Calculated properties

1. Y5Cu4Al (P4/mmm, tetragonal): DFT-PBEsol calculated VBM–CBM gap 0.00 eV
2. Ni4V2Ge5 (Ibam, orthorhombic), -1% uniaxial strain along [100]: DFT-PBEsol D(E) averaged from about 0.4 eV below to about 0.4 eV above E_F 0.696 states/eV per atom, E(ε) − E(0) 0.895 meV atom⁻¹, uniaxial tensile stress (negative in compression) -2.131 GPa
3. C6H18Br2N2Pd (C2/m): DFT-PBEsol calculated VBM–CBM gap 1.83 eV
4. LuGeSi (Cmcm, orthorhombic): MACE-MPA-0 (machine-learned potential) heat of formation -0.57 eV/atom
5. Rb4IrS4 (C2/m, monoclinic): HISS (remark: not the ground state; doubtful) calculated VBM–CBM gap 1.21 eV
6. Sr2Mg3GaSn4 (P-4m2, tetragonal): DFT-PBEsol (remark: doubtful) D(E) averaged from about 0.2 eV below to about 0.2 eV above E_F 0.260 states/eV per atom
7. ZrSn2S3Se3 (R3): r2SCAN+rVV10 crystallographic density D_x 4.879 g/cm3, average nearest-neighbor distance 2.591 Å, unit-cell edge length a 6.515 Å, lattice constant c 18.38 Å, mean distance d_avg of the 6 nearest atoms from the Zr site 2.668 Å
8. Ru2CoAl4 (P4/mmm, tetragonal): DFT-r2SCAN crystallographic density D_x 6.230 g/cm3, average nearest-neighbor distance 2.517 Å, unit-cell edge length a 4.126 Å, lattice constant c 5.778 Å, mean distance d_avg of the 8 nearest atoms from the Ru site 2.518 Å